## a shorted capacitor of tetragonal (P4mm) BaTiO3 (001) between RuO2-ended SrRuO3(001) electrodes, 17 cation planes thick, ending in BaO, cubic perovskite SrRuO3 strained to fit the film, abrupt single-domain model, with Sr in place of all the outermost cations at its top interface
r²SCAN+rVV10 results
remark: not checked against measurements
energy difference between the polarities (polarized up minus down): -0.02 J/m²
voltage on the top electrode that makes both polarities equally stable (to first order): 0.04 V

## BaTiO3(001) thin-film capacitor (polar tetragonal P4mm phase) with Ru-terminated RuAl(001) electrodes at zero bias (short circuit), 16 cation planes thick, ending in TiO2 below and BaO above, CsCl-type RuAl strained to fit the film, abrupt single-domain model
LDA on r²SCAN+rVV10 geometries results
remark: not checked against measurements; the electrode is strained by up to 5.9%
energy difference between the polarities (polarized up minus down): 0.14 J/m²

## a shorted capacitor of tetragonal (P4mm) PbTiO3 (001) between Pt(001) electrodes, 17 cation planes thick, ending in PbO, fcc Pt strained to fit the film, abrupt single-domain model, with Ca in place of all the outermost cations at its top interface
r²SCAN+rVV10 results
remark: not checked against measurements
energy difference between the polarities (polarized up minus down): 0.85 J/m²

## shorted FeCAP made of (111)-oriented Pca21 Hf0.5Zr0.5O2 and Ru(0001) electrodes, 6 cation planes thick, ordered alloy, hcp Ru strained to fit the film, abrupt single-domain model, polarization counted from cubic fluorite, with 1/4 O added for each outermost cation at its top interface
PBEsol with a finer k-mesh on r²SCAN+rVV10 geometries results
remark: not checked against measurements
energy difference between the polarities (polarized up minus down): -0.32 J/m²

## short-circuited Al(001)/KNbO3(001)/Al(001) capacitor with a tetragonal P4mm film, 16 cation planes thick, ending in NbO2 below and KO above, fcc Al strained to fit the film, abrupt single-domain model
spin-polarized r²SCAN+rVV10 on geometries relaxed without spin results
remark: not checked against measurements; an electrode reconstructed
energy difference between the polarities (polarized up minus down): 0.03 J/m²

## short-circuited capacitor of tetragonal P4mm KNbO3(001) with TiC(001) electrodes, 16 cation planes thick, ending in NbO2 below and KO above, rock-salt TiC strained to fit the film, abrupt single-domain model
PBEsol with a finer k-mesh on r²SCAN+rVV10 geometries results
remark: not checked against measurements; the electrode is strained by up to 8.1%
energy difference between the polarities (polarized up minus down): -0.09 J/m²

## shorted capacitor of wurtzite Al0.67Sc0.33N (0001) on Ti-ended TiN(111) and under Al(111), 8 cation planes thick, ordered alloy with zigzag chains of the rarer cation, rock-salt TiN and fcc Al strained to fit the film, abrupt single-domain model
PBEsol with a finer k-mesh on r²SCAN+rVV10 geometries results
remark: not checked against measurements; the bottom electrode is strained by up to 5.6%; an electrode reconstructed
energy difference between the polarities (polarized up minus down): -0.79 J/m²

## a shorted capacitor of tetragonal (P4mm) BaTiO3 (001) between Ir-ended IrAl(001) electrodes, 16 cation planes thick, ending in TiO2 below and BaO above, CsCl-type IrAl strained to fit the film, abrupt single-domain model
LDA on r²SCAN+rVV10 geometries results
remark: not checked against measurements; the electrode is strained by up to 6.2%
energy difference between the polarities (polarized up minus down): -0.13 J/m²

## BaTiO3(001) thin-film capacitor (polar tetragonal P4mm phase) with Co-terminated CoAl(001) electrodes at zero bias (short circuit), 16 cation planes thick, ending in TiO2 below and BaO above, CsCl-type CoAl strained to fit the film, abrupt single-domain model
PBEsol on r²SCAN+rVV10 geometries results
remark: not checked against measurements
energy difference between the polarities (polarized up minus down): 0.05 J/m²

## wurtzite-type Al0.67Sc0.33N(0001) capacitor with Ti-terminated TiN(111) electrodes at zero bias, 8 cation planes thick, ordered alloy with zigzag chains of the rarer cation, rock-salt TiN strained to fit the film, abrupt single-domain model, with 1 N added for each outermost cation at its top interface
PBEsol with a finer k-mesh on r²SCAN+rVV10 geometries results
remark: not checked against measurements; the electrode is strained by up to 5.6%; an electrode reconstructed
energy difference between the polarities (polarized up minus down): -3.17 J/m²